First-principles data

- Tl2HgF4 (Cmmm): r2SCAN heat of formation -1.73 eV atom⁻¹